Simulation summary

Na3LiF4 in Pm-3m | PET-OMat-S+D3(BJ) (machine-learned potential) (remark: doubtful: the cell and its end members may not have kept one structure) | LiF–NaF mixing energy (Fm-3m endmembers as reference) 56.04 meV atom⁻¹
TaWGeSi3 in Amm2, (010) face, 9.2 Å thin film | MS2 (remark: doubtful: it includes the strain energy of another functional's geometry) | surface energy 2.34 J/m²
chalcopyrite beryllium silicon nitride in I-42d, neutral silicon vacancy (V_{Si}), 32-atom supercell | DFT (r2SCAN) | calculated largest energy gap near the Fermi level 3.663 eV | calculated HOMO-LUMO energy gap ΔEHL 3.663 eV
zinc oxide, (100) surface slab, ≈11 Å thick, Zn → Cd substitution at the outermost Zn sites | DFT (r2SCAN) | CBM depth below vacuum 4.51 eV